First-principles data

Q: What does HSE give for the (001) facet of K2Na(CO3)(HCO3)·2H2O (space group Pnma, no. 62) (terminated by H over 2 O, from the bulk band edges)?
A: The VBM depth below vacuum is 7.29 eV.

Task: estimate the r²SCAN result for the (001) facet of K3NdV2O8 (space group P2_1/m, no. 11) (terminated by O (out of KVO2) over KVO (out of KVO2) and 2 O, from the bulk band edges) (remark: 4f levels left out).
Answer: VBM depth below vacuum 7.25 eV

Q: What does r²SCAN+rVV10 give for the (10-14) surface of SrCaSe2 (space group R-3m) (ending in SrCaSe2 over SrCaSe2, from the bulk band edges)?
A: The VBM depth below vacuum is 4.84 eV.

Q: What does HSE give for the (10-10) surface of Sr3GaN3 (space group P63/m) (ending in Sr over N and Sr, from the bulk band edges)?
A: The VBM depth below vacuum is 3.39 eV.